{"formula": "nickel palladium telluride NiPd2Te4", "sg": "P3m1", "xc": "vdW-DF-cx", "formation energy per atom [eV/atom]": -0.29}
{"formula": "Sr3Ca2As3", "sg": "P63/mcm", "xc": "r2SCAN+rVV10", "formation energy per atom [eV/atom]": -1.28}
{"formula": "lutetium aluminum carbide Lu3AlC3", "sg": "Pnma", "xc": "r2SCANh", "formation energy per atom [eV/atom]": -0.50}
{"formula": "zinc zirconium titanium nitride Zn3Zr2TiN6", "sg": "P31m", "xc": "HSE06", "formation energy per atom [eV/atom]": -0.98}
{"formula": "thallium niobium fluoride TlNbF6", "sg": "R-3", "xc": "r2SCAN+rVV10", "formation energy per atom [eV/atom]": -3.12}
{"formula": "cadmium protactinium oxide Cd2Pa2O7", "sg": "Fd-3m", "xc": "r2SCAN+rVV10", "formation energy per atom [eV/atom]": -2.77}
{"formula": "H4P2Sr3", "sg": "Pna21", "xc": "r2SCAN+rVV10", "formation energy per atom [eV/atom]": -0.80}
{"formula": "B2Mg3N4", "sg": "I213", "xc": "HSE06", "formation energy per atom [eV/atom]": -0.89}
{"formula": "scandium zirconium nitride Sc2Zr3N6", "sg": "C2/m", "xc": "r²SCAN", "formation energy per atom [eV/atom]": -1.87}
{"formula": "Li2Sb3Sc6Se6", "sg": "P-31m", "xc": "PBEsol", "formation energy per atom [eV/atom]": -1.37}
{"formula": "Ni2Sc2O7", "sg": "Fd-3m", "xc": "r²SCAN", "formation energy per atom [eV/atom]": -2.27}
{"formula": "Fe4AlSi3", "sg": "P4/mmm", "xc": "r²SCAN", "formation energy per atom [eV/atom]": -0.28}